First-principles data

Sc3RhNi2Ge3 (Amm2) by AM05 (remark: doubtful: it includes the strain energy of another functional's geometry) → E_form -0.88 eV per atom
CoAu2SnIn (P3m1), spins ferromagnetic by LDA → theoretical VBM–CBM gap 0.00 eV
TaMnNiRh (I-4m2) by PET-OMat-S (machine-learned potential) → E_form -0.30 eV per atom
Cu2CdHfSe4 (Ama2) by SevenNet-0 (machine-learned potential) → K0 39 GPa
UNi2P2 (P4/nmm) by GGA-PBEsol → E_form -0.80 eV per atom
SnGeO3 (P21/m) by HSE06+BSE → binding energy of the first direct exciton 0.613 eV, lowest optically allowed excitonic transition energy 2.283 eV
ZnInPSe (R3m) by N12 → lowest zone-center optical phonon frequency (negative if imaginary) 61.04 cm^-1
PtCo8 (I4/mmm) by GAM → net magnetization 1.65 μB/atom